First-principles data

Rh(EtCp)(chd)/purge/NH3/purge/H2/purge sequence for thermal ALD of Rh on Rh(111), doses: 10 Pa for 2 s then 100 Pa for 10 s then 100 Pa for 10 s, with 5 s purges, chd: 1,3-cyclohexadiene by a mean-field microkinetic model on optB88-vdW//rev-vdW-DF2 (worse than guessing on published processes) (remark: this model missed its lab check; the model has no sink for the precursor's carbon, so any that stays limits growth; self-limited growth) -> net Rh atom uptake per ALD cycle at 300 °C 2.0 atoms/nm², net Rh atom uptake per ALD cycle at 400 °C 1.5 atoms/nm²